Simulation summary

formula, space group, functional, result
Ca3Pd7Ag2, R-3m, r2SCAN, electronic density of states at the Fermi level N(EF) 0.36 per eV per atom
GeRhSiY2, C2/m, r2SCAN, ρλ product along the least favorable axis 32.5 ×10⁻¹⁶ Ω m²
D019 Co3W, -, r2SCAN, density of states at the Fermi level with spin-orbit coupling 0.68 per eV per atom; cohesive energy including spin-orbit coupling 5.28 eV per atom
C18H20N4O8, P-1, r2SCAN+rVV10, effective mass of holes in the c direction 1.9 m_e; hole effective mass along a* 14 m_e
ScPt, Cmcm, r2SCAN, density of states at the Fermi level with spin-orbit coupling 0.54 per eV per atom; cohesive energy including spin-orbit coupling 5.87 eV per atom
BF3, P2_1/c, HSE06, calculated electronic band gap 10.93 eV
C8H34Co4N4O18P6, P-1, r2SCAN+rVV10, number of electrons in occupied 2p states per N atom 3.1; occupied N 2p band center relative to the valence band maximum -8.09 eV; number of electrons in occupied 1s states per H atom 0.6; occupied H 1s band center relative to the valence band maximum -6.37 eV; number of electrons in occupied 3d states per Co atom 7.2; occupied Co 3d band center relative to the valence band maximum -1.97 eV
CoRuY, Imma, r2SCAN, Re εr at 633 nm wavelength -5.6; Im(ε) at 633 nm 29
ORhY3, Cmcm, r2SCAN, saturation magnetization 0.032 T; spin polarization of the density of states at the Fermi level 12 %
MgO9Pb3Ta2, P-3m1, HSE06, calculated electronic band gap 3.74 eV
CoGa3Hf2, Cm, r2SCAN, Bader volume averaged over Hf sites 14.8 Å3; Bader volume averaged over Co sites 15.8 Å3; Bader volume averaged over Ga sites 17.2 Å3
GaPd6V, P4/mmm, r2SCAN, Bader volume averaged over V sites 10.0 Å3; Bader volume averaged over Pd sites 15.8 Å3; Bader volume averaged over Ga sites 12.1 Å3
Pd3Zn, I4/mmm, r2SCAN, interband ε2 averaged over 800–2500 nm 35
Bi2Hf, I4/mcm, r2SCAN+rVV10, Bader volume averaged over Hf sites 17.0 Å3; Bader volume averaged over Bi sites 30.3 Å3
ordered Mg1.5Zn0.5Ni, Fd-3m, r2SCAN, "abs. cross section per particle volume (small sphere in water, 400–700 nm) 16 μm²/μm³; abs. cross section per particle volume (small sphere in water, 700–1350 nm) 4.6 μm²/μm³"
Al2AuFe, P4/mmm, r2SCAN, volume per atom 14.2 A^3/atom